DFT results

Crystal	System	Method	Remark	Result
Ru(0001)-(1×1)-H with H in fcc sites	reaction MoO2Cl2 → MoOCl2* + O*, 1.01 nm² cell, gas at 10 Pa	transition-state theory on rev-vdW-DF2//r²SCAN+rVV10	this method missed its lab check on sticking probabilities; another reaction may be faster	log k (base 10, k in s⁻¹) for the surface reaction from the adsorbed state at 250 °C 1.5
amorphous In-Ga-Zn oxide (In:Ga:Zn = 3:1:2)	O atom (bonded to 2 In and 2 Zn; 3.05 Å from the defect) at an O vacancy (charge +2; the missing O was bonded to 3 In and 1 Zn; nearest metals Zn at 1.9 Å, In at 2.3 Å, In at 2.4 Å, In at 2.6 Å and In at 3.4 Å)	DFT-r2SCAN	not checked against measurements; a learned potential made the glass; includes a lasting rearrangement of the glass; without the cell's charged background, about 0.2 eV higher per unit of positive charge; with the core hole its sign may differ	O 1s binding energy shift without final-state effects, relative to the O average in the defect-free film 0.28 eV; initial-state O 1s core-level shift (CLS) from the same atom's binding energy in the pristine structure 0.18 eV